DFT results

1. HgSe (P3221), -2.25% uniaxial strain along [1-100], other dimensions held: SCAN0 calculated band gap 2.80 eV; vs observed: unstrained HgSe (F-43m): band gap 0.0 eV (zero-gap material)
2. CuCdSi (No. 216): SCAN+rVV10 formation energy per atom 0.28 eV per atom
3. RhIrSrSe<sub>6</sub> (No. 149): MACE-MPA-0 (machine-learned potential) wavenumber of the lowest-lying optical phonon at the Brillouin zone centre (negative if imaginary) -33.89 cm-1
4. PbPdBr<sub>6</sub> (No. 166): r2SCAN (remark: doubtful) reciprocal of the direction-averaged inverse hole effective mass 0.709 m_0
5. Al<sub>4</sub>Ga<sub>2</sub>La (No. 65): HSE06 average volume per atom 19.4 Å3/atom
6. SnC2N2Te2 (P-1): HISS calculated band gap 2.48 eV
7. MgLi<sub>2</sub>Br<sub>4</sub> (No. 65), +1.5% shear, axes [100] and [001]: PBE0 calculated band gap 6.53 eV
8. Sn<sub>2</sub>InAu (No. 123): r2SCAN isotropically averaged Drude plasma energy 7.645 eV, unscreened plasma energy in the basal plane 8.016 eV, free-carrier plasma energy in the c direction 6.843 eV, orientationally averaged ρλ figure of merit 10.28 10⁻¹⁶ Ω m², in-plane ρ<sub>0</sub> × λ (⊥ c) 9.704 10⁻¹⁶ Ω m², c-axis resistivity–mean free path product 11.65 10⁻¹⁶ Ω m²
9. Al<sub>2</sub>GaZnMg (No. 107): HSE06 near-Fermi-level density of states (DOS, window half-width ≈ 0.2 eV) 0.201 states/eV per atom
10. BeZn2STeSe (C2, monoclinic): PBEsol conduction-band effective mass 0.18 m_0
11. InBiO4 (Cmcm): HSE06 formation energy per atom -0.89 eV per atom
12. Ti2Pt2GeSi (P-4m2): PBEsol average volume per atom 16.9 Å3/atom
13. GaScAg<sub>2</sub>Se<sub>4</sub> (No. 82): HSE06 D<sub>calc</sub> 5.054 g/cm³, average nearest-neighbor distance 2.503 Å, unit cell dimension a 6.032 Å, unit-cell edge length c 11.67 Å, mean distance d<sub>avg</sub> of the 4 nearest atoms from the Sc site 2.578 Å
14. Ti<sub>4</sub>PAsBiSb (No. 10), (001) plane strained biaxially by +1.5%: HSE06 calculated band gap 0.00 eV
15. VCrB2 (Amm2), at 5 GPa: PBEsol average volume per atom 8.3 Å3/atom
16. Y2Au2Ga (Cmmm): r2SCAN near-Fermi-level density of states (DOS, window half-width ≈ 0.2 eV) 0.515 states/eV per atom